Calculated properties

Q: What does DFT-PBEsol give for Na2VS2F (C2/m, #12)?
A: The shortest V–neighbor distance in the first coordination shell is 2.397 Å and the first-shell V bond distance (max.) is 2.409 Å.

Q: What does DFT-HSE06 give for lithium orthovanadate (P2/c, #13)?
A: The shortest V–neighbor distance in the first coordination shell is 1.718 Å and the first-shell V bond distance (max.) is 1.842 Å.

Q: What does DFT-r2SCAN give for V4Pd5Pt3 (C2)?
A: The shortest V–neighbor distance in the first coordination shell is 2.643 Å and the first-shell V bond distance (max.) is 2.843 Å.

Task: estimate the DFT-r2SCAN result for VAu4 (C2/m, #12).
Answer: shortest V–neighbor distance in the first coordination shell 2.845 Å and first-shell V bond distance (max.) 2.935 Å

Q: What does r2SCAN+rVV10 give for TaNbVWTe8 (Cm, #8)?
A: The shortest V–neighbor distance in the first coordination shell is 2.733 Å and the first-shell V bond distance (max.) is 2.741 Å.

Q: What does DFT-r2SCAN give for V10Ru (C2/m, #12)?
A: The shortest V–neighbor distance in the first coordination shell is 2.491 Å and the first-shell V bond distance (max.) is 2.616 Å.

Q: What does DFT-PBEsol give for strontium orthovanadate (C2, #5)?
A: The shortest V–neighbor distance in the first coordination shell is 1.698 Å and the first-shell V bond distance (max.) is 1.717 Å.

Q: What does DFT-r2SCAN give for HfTiVTa2C5 (Pm)?
A: The shortest V–neighbor distance in the first coordination shell is 2.040 Å and the first-shell V bond distance (max.) is 2.278 Å.

Task: estimate the DFT-r2SCAN result for calcium orthovanadate (C2/m, #12).
Answer: shortest V–neighbor distance in the first coordination shell 1.684 Å and first-shell V bond distance (max.) 1.731 Å